| crystal | case | theory | remark | energy change from the stoichiometric interface (relative to F2 at 0 K, uncorrected) [eV per F added] |
|---|---|---|---|---|
| short-circuited CoSi2/o-Hf0.5Zr0.5O2/CoSi2 heterostructure (polar Pca2_1 phase, Si-terminated electrodes, all layers (001)-oriented) | 8 cation planes thick, ordered alloy, fluorite-type CoSi2 strained to fit the film, abrupt single-domain model, polarization counted from cubic fluorite, with 1/2 F added for each outermost cation at its top interface, polarized away from the top interface | r2SCAN+rVV10 | not checked against measurements; the electrode is strained by up to 5.1%; an electrode reconstructed; includes any change in the interface's reconstruction | -4.48 |
| a shorted capacitor of wurtzite Al0.67Sc0.33N (0001) between Pt(111) electrodes | 8 cation planes thick, ordered alloy with zigzag chains of the rarer cation, fcc Pt strained to fit the film, single domain, with 1/3 F added for each outermost cation at its top interface, polarized toward the top interface | r2SCAN+rVV10 | not checked against measurements; includes any change in the interface's reconstruction | -2.75 |